Computed values

| Crystal | Space group | Case | Theory | Remark | Result |
|---|---|---|---|---|---|
| Ir7Rh2 | P-31m | - | DFT (PBEsol) | - | DOS within ~0.2 eV of EF 1.012 states/eV per atom; G_VRH 226.1 GPa; E_Hill 563.1 GPa; second-order elastic constant C11 697.6 GPa; second-order elastic constant C12 220.5 GPa; second-order elastic constant C13 188.4 GPa |
| Ca4La | R-3m, No. 166 | (11-20) facet, d_slab = 3.8 Å | r2SCAN meta-GGA | - | DOS within ~0.2 eV of EF 1.716 states/eV per atom |
| BaCuSi | P2_13, No. 198 | (001) facet, d_slab = 13.1 Å | OFR2 | - | DOS within ~0.2 eV of EF 0.626 states/eV per atom |
| Pd2Cu3Ga8 | Cmmm, No. 65 | (010) facet, d_slab = 6.1 Å | r2SCAN+SOC | doubtful | DOS within ~0.2 eV of EF 0.464 states/eV per atom |
| 2H-vanadium disulfide | P6_3/mmc, No. 194 | 2D form, thickness of 2 layers | rev-vdW-DF2 | - | DOS within ~0.2 eV of EF 0.495 states/eV per atom; DOS spin polarization near EF -26.64 %; largest local spin magnetic moment μ_spin 0.762 μB |
| MnSi2 | I4/mmm | (001) surface, 14.6 Å film | DFT (PBEsol) | - | DOS within ~0.2 eV of EF 0.535 states/eV per atom; DOS spin polarization near EF 24.76 %; largest local spin magnetic moment μ_spin 0.913 μB; magnetocrystalline anisotropy energy E_MCA (positive favors an easy axis) 0.007 meV/atom; magnetocrystalline anisotropy energy per unit film area (positive for an easy axis) 0.143 mJ/m²; M_orb for the most magnetic atomic species -0.001 μB |
| L1₂-ordered Pt3Ag | - | (311) facet, d_slab = 5.9 Å | r2SCAN meta-GGA | - | DOS within ~0.2 eV of EF 1.058 states/eV per atom |
| Ni6SiS2 | I4mm, No. 107 | (100) facet, d_slab = 6.9 Å | HISS | - | DOS within ~0.2 eV of EF 0.410 states/eV per atom |